First-principles data

[r2SCAN with semicore states] amorphous In-Ga-Zn oxide (In:Ga:Zn = 3:1:2), Ga atom (bonded to 4 O at 1.84 to 1.88 Å), defect-free, quenched sample 3 (remark: such values missed their lab check; a learned potential made the glass): C_Q(⁷¹Ga) = 15.8 MHz
[LAK on r2SCAN geometries] InGaZnO4 in the amorphous phase, Ga atom (neighbours O at 1.84, 1.85 and 1.87 Å; H at 1.59 Å; nearest metal Zn at 2.69 Å; 1.59 Å from the defect) at an O vacancy holding two H (charge 0; as two H on metals; the missing O was bonded to 1 In, 1 Ga and 1 Zn; nearest metals Ga at 1.9 Å, Zn at 2.3 Å, In at 2.5 Å, Ga at 2.8 Å and Ga at 3.1 Å) (remark: such values missed their lab check; a learned potential made the glass; includes a lasting rearrangement of the glass): C_Q(⁷¹Ga) = -14.1 MHz, quadrupole asymmetry parameter η = 0.69